DFT results

## Mg_In near the a-HfO2/a-In3GaZn2O8 interface, z = 3.2 Å into amorphous In3GaZn2O8, with z = 0 at interface 1
TASK results
remark: one site in one model; the glass itself may hold the carrier; the same calculation in HSE06 missed its lab check
transition level above valence band of amorphous In3GaZn2O8 (+1/-1): 0.00 eV

## an O vacancy near the interface of amorphous Al2O3 on amorphous In3GaZn2O8, 1.1 Å into the amorphous In3GaZn2O8 from interface 1, at a site bonded to 1 Ga + 1 In + 1 Zn
r2SCAN results
remark: one site in one model; one charge is only metastable; the glass itself may hold the carrier; includes a wider rearrangement of the stack; not converged with the cell's size; a lower structure may be missing; the same calculation in HSE06 missed its lab check
transition level above valence band of amorphous In3GaZn2O8 (+2/0): 2.03 eV